reaction Ru(dmpd)* + H* → Ru* + Hdmpd* on Ru(10-15), Hdmpd: 2,4-dimethyl-1,3-pentadiene, dmpd: 2,4-dimethylpentadienyl / RPBE//rev-vdW-DF2 (remark: the saddle is only one stage's, and another may be higher; DFT didn't follow the whole path) / E_TS − E_IS, with the reactants adsorbed separately as the initial state 1.32 eV
CH2CCH2* + O* → CH2CCH* + OH* step on the (111) surface of Mo / rev-vdW-DF2 (remark: this method missed its lab check) / E_TS − E_IS, with the reactants adsorbed separately as the initial state 1.04 eV